Computed values

α-V₂O₅, O vacancy defect, 4e site (0.25, 0.1, 0.49) by r²SCAN+rVV10 with HSE06 band edges (remark: further charges may be stable) => zero-phonon line (ZPL) for hole capture at q = +1 2.41 eV, Franck-Condon shift dFC for capture of a hole by a center of charge +1 0.64 eV, average phonon energy for hole capture in charge state +1 95 meV, lower bound to the Huang-Rhys S factor for hole capture at a centre in charge state +1 6.7, classical hole capture barrier (q = +1) 1.23 eV, luminescence band maximum for radiative capture of a hole by the defect with charge +1 1.77 eV
orthorhombic Ba₂CaF₆ (space group Immm), substitutional Y impurity at the Ba site by r²SCAN with HSE06 band edges => zero-phonon line (ZPL) for hole capture at q = 0 7.83 eV, Franck-Condon shift dFC for capture of a hole by a center of charge 0 2.40 eV, luminescence band maximum for radiative capture of a hole by the defect with charge 0 5.43 eV, free-to-bound emission linewidth at 300 K (hole capture in charge state 0) 0.86 eV
monoclinic RbBaScSi₃O₉ (space group P2₁/c), substitutional Mg impurity at the Sc site by r²SCAN with HSE06 band edges (remark: further charges may be stable) => zero-phonon line for electron capture in charge state 0 4.51 eV, dFC (electron capture, initial charge state 0) 1.36 eV, mean energy of the phonons coupled to electron capture by a center of charge 0 83 meV, lower bound on the Huang–Rhys factor S for electron capture in charge state 0 16.4, classical energy barrier to non-radiative electron capture by the defect in charge state 0 1.82 eV, photoluminescence peak energy for radiative recombination of a conduction-band electron with the defect in charge state 0 3.15 eV
3R-MoSeS (space group R3m), S on Mo's site by r²SCAN+rVV10 with HSE06 band edges => zero-phonon line for electron capture in charge state 0 0.74 eV, dFC (electron capture, initial charge state 0) 0.04 eV, photoluminescence peak energy for radiative recombination of a conduction-band electron with the defect in charge state 0 0.70 eV, PL band width W(300 K) for electron capture by the 0 state 0.10 eV
Te2SO7 (space group Pmn21), interstitial H by r²SCAN+rVV10 with HSE06 band edges => zero-phonon line (ZPL) for hole capture at q = -1 3.22 eV, Franck-Condon shift dFC for capture of a hole by a center of charge -1 1.53 eV, average phonon energy for hole capture in charge state -1 101 meV, classical hole capture barrier (q = -1) 0.47 eV, luminescence band maximum for radiative capture of a hole by the defect with charge -1 1.70 eV, free-to-bound emission linewidth at 300 K (hole capture in charge state -1) 0.95 eV
tetragonal Cd₂SeS (space group P4̄m2), Cd vacancy defect by r²SCAN+rVV10 with HSE06 band edges => zero-phonon line for electron capture in charge state -1 0.63 eV, dFC (electron capture, initial charge state -1) 0.52 eV, mean energy of the phonons coupled to electron capture by a center of charge -1 14 meV, lower bound on the Huang–Rhys factor S for electron capture in charge state -1 36.8, classical energy barrier to non-radiative electron capture by the defect in charge state -1 0.01 eV
alpha-SnSe (space group Pnma), antisite Sn on the Se sublattice by hybrid DFT (HSE06) => zero-phonon line (ZPL) for hole capture at q = -1 0.60 eV, Franck-Condon shift dFC for capture of a hole by a center of charge -1 0.16 eV, average phonon energy for hole capture in charge state -1 12 meV, lower bound to the Huang-Rhys S factor for hole capture at a centre in charge state -1 13.6, classical hole capture barrier (q = -1) 0.31 eV, luminescence band maximum for radiative capture of a hole by the defect with charge -1 0.44 eV
zinc-blende CdS, interstitial Fe atom by r²SCAN with HSE06 band edges (remark: further charges may be stable) => zero-phonon line (ZPL) for hole capture at q = +1 1.49 eV, Franck-Condon shift dFC for capture of a hole by a center of charge +1 0.87 eV, average phonon energy for hole capture in charge state +1 19 meV, lower bound to the Huang-Rhys S factor for hole capture at a centre in charge state +1 45.5, classical hole capture barrier (q = +1) 0.11 eV, luminescence band maximum for radiative capture of a hole by the defect with charge +1 0.61 eV